Calculated properties

compound; symmetry; system; functional; result
MnP-type nickel monogermanide; -; +1.6% [100] uniaxial strain; DFT (PBEsol); "density of states N(E) averaged over approximately EF ± 0.2 eV 0.302 states/eV per atom; strain-induced change in total energy 1.416 meV/atom; uniaxial stress σ (positive in tension) 2.257 GPa"
VNb2HfC4; R3m; -; DFT (PBE); density of states N(E) averaged over approximately EF ± 0.2 eV 0.416 states/eV per atom
SnCdSeTe; R3m; on the lattice of SnGeSeTe; rev-vdW-DF2; "density of states N(E) averaged over approximately EF ± 0.2 eV 0.178 states/eV per atom; average electron speed at the Fermi level 5.278 10⁵ m/s"
MoNbS3Se; -; isolated sheet, under an in-plane biaxial strain of -0.5%; DFT-LDA; density of states N(E) averaged over approximately EF ± 0.2 eV 0.598 states/eV per atom